First-principles data

MgZn7Se8 (space group F-43m), Ga on Mg's site | a hydrogen-like model (on r²SCAN's band mass) (remark: a hydrogen-like estimate) | donor ionisation energy E<sub>C</sub> − E<sub>D</sub> calculated with HSE06 0.02 eV | deepest defect level from the nearest band edge (HSE06) 0.02 eV